{"compound": "Bi2Te2S", "space_group": "R-3m", "system": "freestanding sheet, 3 layers thick", "method": "PBE+D3(BJ)", "electron band mass [m0]": 0.08}